First-principles data

Within r2SCAN+U, Ca₁₄CuHgO₁₆ (Pmmm, no. 47) is found to have a bulk modulus B of 115 GPa.
La2IrO6 (P212121) was studied in r²SCAN, where its formation energy from the elements equals -2.46 eV per atom.
AlGd₂Os₃ (P6₃/mmc, no. 194) was studied in r²SCAN, where its formation energy from the elements equals -0.37 eV per atom.
SrMg2As2 (P-3m1) was studied in r2SCAN+rVV10, where its crystallographic density D_x equals 3.83 g/cm³, its E_compound − E_competing phases equals -130 meV per atom and its cohesive energy (E_coh) equals 3.50 eV per atom.